At the r2SCAN-D4//ωB97X-D3(BJ) level, the reactant-side complex (gas-phase silylation, ScBr₃ + SiH₂Cl₂ → Sc(SiHCl₂)Br₂ + HBr) (singlet) (remark: not checked against measurements) shows an enthalpy at 298 K relative to the separated reactants of -65.8 kJ/mol. At the r2SCAN+rVV10 level, Ca-substituted polar orthorhombic Hf₀.₅Zr₀.₅O₂ with Ca on 3.12% of cation sites and 1.56% of the O sites vacant to compensate it (clamped to the polar phase's (001) plane at 0% biaxial strain, in its own lowest orientation, one quasi-random Zr16Hf15CaO63 cell) (remark: not checked against measurements) shows a shortest edge of the pseudocubic cell of 5.045 Å, a middle edge of the pseudocubic cell of 5.084 Å and a longest edge of the pseudocubic cell of 5.253 Å. At the rev-vdW-DF2 on r2SCAN+rVV10 geometries level, one H2 molecule in amorphous ZrO2 (at one cell's bottleneck, in a ring of 4 Zr and 4 O atoms, centred 0.64 Å from the nearest atom of the undisturbed glass, closest contact H to O 1.90 Å) (remark: not checked against measurements; a learned potential made the glass; bonds of the glass change; for the intact gas, which may also react with the glass) shows a barrier to permeation (highest point of the easiest path through the glass, relative to the free gas) of 1.80 eV and a barrier to diffusion (highest point of the easiest path through the glass, relative to the lowest site) of 1.49 eV. According to DFT-PBEsol, a substrate-free layer, 3.02 nm thick, parallel to the (111) plane of CoAl (space group Pm3̄m, no. 221) (37 atomic layers, both faces Al-terminated) (remark: not checked against measurements) has an excess energy over the bulk crystal (0 K, surplus atoms referred to Al metal) of 0.092 eV/atom and an excess energy per nominal surface area (0 K, surplus atoms referred to Al metal) of 1.97 J/m². According to DFT-HSE06, C on Si's site next to a vacancy of N in beta-Si3N4 (space group P63/m) (charge 0, spin 1/2, on the N site with 3 Si at a mean 1.73 Å, about Cs symmetry, nucleus: Si with 3 N at 1.76 to 1.79 Å, 3.34 Å from the atom with the most spin) has a net spin on the atom (in its Voronoi cell) of 0.013 electrons, a net s spin on the atom (in its PAW sphere) of 0.002 electrons, a net p spin on the atom (in its PAW sphere) of 0.003 electrons and a net d spin on the atom (in its PAW sphere) of 0.001 electrons. According to DFT-r2SCAN, an O vacancy (V_O) in ZrSiO₄ (space group I4₁/amd, no. 141) (charge +2, atom: O with 2 Si at 1.65 to 1.75 Å and 1 Zr at 2.33 Å, 4.2 Å from the defect) has a Bader charge of O (ground state) of -1.61 e and a change in the Bader charge of O (from the perfect crystal) of -0.13 e. At the scalar-relativistic MP2 level, an isolated pair of neutral Zr and Ba atoms (lowest electronic state found, spin-unrestricted) (remark: less sure, as one determinant describes the pair poorly; unlike r2SCAN's) shows a net number of unpaired spins (2.4 Å apart) of 2. At the optB88-vdW//rev-vdW-DF2 level, the reaction Ru(dmbd)* → Ru* + dmbd* on Ru(10-15) (dmbd: 2,3-dimethylbutadiene) (remark: the same calculation in rev-vdW-DF2 missed its lab check) shows an activation barrier from the adsorbed reactant of 0.37 eV. According to DFT-r2SCAN, H interstitial near SiO₂ on polar-face 4H-SiC (1.5 Å into the amorphous SiO2 from interface 2, the C face, (000-1), of 4H-SiC against SiO2, bonded to 2 O at charge +1, bonded to 1 O at charge -1) (remark: one site in one model; a metastable level in HSE06; includes a wider rearrangement of the stack; the H stays a proton, with its electrons on the stack's own atoms; not converged with the cell's size; its depth differs with its charge; the same calculation in HSE06 missed its lab check) has a transition level above valence band of 4H-SiC (0/-1) of 0.92 eV. According to DFT-r2SCAN, Ca₃Al₂Si₂ (space group Immm, no. 71) (r2SCAN structure, axes a < b < c) has a ballistic conductance per area (across the (001) plane) of 0.0628 ×10¹⁵ S/m², a ballistic conductance per area (across the (100) plane) of 0.267 ×10¹⁵ S/m², a ballistic conductance per area (across the (010) plane) of 0.216 ×10¹⁵ S/m², a ballistic conductance per area (across the (110) plane) of 0.257 ×10¹⁵ S/m², a ballistic conductance per area (across the (101) plane) of 0.261 ×10¹⁵ S/m² and a ballistic conductance per area (across the (011) plane) of 0.212 ×10¹⁵ S/m². At the r2SCAN+rVV10 level, perovskite CaTiO3 with 2 Ta for Ti and 1 Ca vacancy in 8 formula units (lowest arrangement found, stress-free, space group P1, pseudocubic axes a ≤ b ≤ c) (remark: not checked against measurements; includes local shifts around the defects) shows a mean polar displacement of Ti along a of 0.020 Å, a mean polar displacement of Ti along b of 0.017 Å and a mean polar displacement of Ti along c of 0.086 Å. According to B3LYP-D4/C-PCM, the second transition state in the aqueous cleavage of the Si-O bond of SiF3-OB(OH)3⁻ (a cluster model of borosilicate glass) by acid hydrolysis with H3O⁺ (3 further explicit waters, etchant at 1 mol/L, associative path; at this point: H transfer) has a Si-O distance (bond to the leaving group) of 1.624 Å and a magnitude of the imaginary frequency of 586 cm-1. According to LDA on r2SCAN+rVV10 geometries, the 6-cation-layer free-standing (101̄0) slab of hexagonal wurtzite ZnO (P63mc) (2×1 cell, with 2 HCl taken up on each face per 34 Å² cell) (remark: not checked against measurements) has a surface energy (mean of both faces, relative to the crystal and free HCl at 0 K) of -0.8 J/m2, an energy relative to the bulk wurtzite (P63mc) phase and free HCl at 0 K of -134.8 meV per cation and an energy change from the bare film (per HCl taken up, negative if favorable) of -1.998 eV. According to DFT-HSE06, YB₆ (space group Pm3̄m, no. 221) (r2SCAN structure) has a product ρλ of resistivity and mean free path (constant mean free path) of 15.8 ×10⁻¹⁶ Ω m². At the r2SCAN+rVV10 level, an isolated W adatom on the bare TiN(100) surface (remark: this method missed its lab check on barriers; the program warned about an electronic state) shows a hopping diffusion barrier in the easiest direction of 0.589 eV. According to RPBE, Cu at the coincidence interface of Ru(0001) with Ta-terminated WC-type TaN(0001) (one solute atom per 1.01 nm², matched at 16:13 surface cells, rotated by 13.9°, TaN strained by 2.2% and 2.2%) (remark: not checked against measurements; an idealized interface, with no sites tried inside the TaN) has a segregation energy from a substitutional site in bulk Ru (negative if bound) (most stable site) of -0.65 eV.